First-principles data

We ran r2SCAN on a CoTa4P(101) slab (space group P4/mcc, tetragonal) (5.7 Å film) and found that its mean distance to the nearest neighbour is 2.481 Å, its distance between the film's outermost nuclei is 4.405 Å and its shortest distance between two atoms is 2.348 Å.

When As substituting for Si in LaMg2Si2 (space group I4/mmm, tetragonal) (6.25% As) is calculated with vdW-DF, the density of states within about 0.4 eV of the Fermi level is 0.415 states/eV per atom.

When Ge7Si5C2 (space group R3m, rhombohedral) is calculated with r2SCAN, the density of states within about 0.4 eV of the Fermi level is 0.070 states/eV per atom.

We ran r2SCAN on Sr substituting for Ba in InOsBa2O6 (space group Fm-3m, cubic) (1 in 8) (remark: not the ground state) and found that its substitution energy is 0.2 eV.

We ran rev-vdW-DF2 on a neutral S-site vacancy (next to 2 Ta and 1 Zr) in a sheet of TaZr2S6 (27-atom cell) and found that its work function is 5.4 eV.

When Fe substituting for Pt in PtCs2H4 (space group P42/mnm, tetragonal) (1 in 4) is calculated with r2SCAN, the net spin moment of the cell is 2 μB and the largest spin moment on one atom is 2.137 μB.

We ran rVV10 on a neutral Al-site vacancy (10-fold site) in Al3Ga4Ag (space group P-1, triclinic) (32-atom cell) and found that its density of states within about 0.4 eV of the Fermi level is 0.383 states/eV per atom.

When Zr substituting for Cu in wurtz-stannite CdCu2SiS4 (25% Zr) is calculated with r2SCAN, the net spin moment of the cell is 0.958 μB and the largest spin moment on one atom is 0.340 μB.

When Li substituting for Mg in antifluorite Mg2Ge (space group Fm-3m, cubic) (1 in 32) is calculated with MS1 (remark: doubtful: it includes the strain energy of another functional's geometry), the substitution energy is -0.1 eV.

When a Ti4C3Bi(11-20) slab (space group R-3m, rhombohedral) (6.3 Å film) is calculated with mBEEF, the density of states within about 0.2 eV of the Fermi level is 0.646 states/eV per atom.

When In substituting for Ga in Al3GaSb4 (space group Pm, monoclinic) (1 in 4) is calculated with vdW-DF-cx (remark: doubtful: it includes the strain energy of another functional's geometry), the substitution energy is 0.2 eV.

When a neutral Zn-site vacancy (site 4 of 4) in Zn7SSe6 (space group Imm2, orthorhombic) (28-atom cell) is calculated with r2SCAN (remark: doubtful), the net spin moment of the cell is 0.265 μB and the largest spin moment on one atom is 0.086 μB.

When Pt substituting for Ir (13-fold site) in Ir6MnTi5 (space group Immm, orthorhombic) (1 in 12) is calculated with r2SCAN, the substitution energy is 0.0 eV.

When the (10-10) surface of Sc3RuPt2 (space group P-3m1) (7.9 Å film) is calculated with PBEsol, the theoretical band gap is 0.0 eV.

We ran HSE06 on Zn4AgAu3 (space group R-3m, rhombohedral) (remark: doubtful: it includes the strain energy of another functional's geometry) and found that its energy of formation is -0.2 eV per atom.

We ran r2SCAN+D3(BJ)-ATM on In5Ga3Te4Se4 (space group Cm) and found that its energy of formation is -0.5 eV per atom.